## Pt2La3O7 [I4/mmm]
MACE-MPA-0 (machine-learned potential) results
remark: without LO-TO splitting
highest zone-center phonon: 514 cm⁻¹

## SnMgBr6 [P312]
PET-MAD-S 1.6 (machine-learned potential) results
remark: without LO-TO splitting
highest zone-center phonon: 213 cm⁻¹

## In2AgAsS4 [Pmn21]
MACE-MPA-0 (machine-learned potential) results
remark: doubtful: it relaxed to a cell whose proportions differ from the given one's by over 8%; without LO-TO splitting
highest zone-center phonon: 347 cm⁻¹

## PdCaSi2Ge [I4mm]
DFT-PBEsol results
remark: without LO-TO splitting
highest zone-center phonon: 327 cm⁻¹